First-principles data

According to HISS, the W-Mn compound W$_{3}$Mn in #65 has an average DOS within approximately ±0.2 eV of the Fermi level of 0.351 states/eV per atom, a spin polarisation in the vicinity of the Fermi level of 41.94 % and a highest spin moment of any atom of 4.102 μ_B.
According to QSGW, pyrite-type platinum pernitride ((001) biaxial strain, ε = +2.4%) has a theoretical E$_{g}$ of 1.74 eV.
At the PET-OMAD-S (machine-learned potential) level, InAl2P3 in Imm2 (at 1 GPa) shows a volume per atom of 21.7 A^3/atom.
According to DFT (LDA), YScNb$_{2}$O$_{8}$ (yttrium scandium niobium oxide) in #82 has a theoretical E$_{g}$ of 3.45 eV.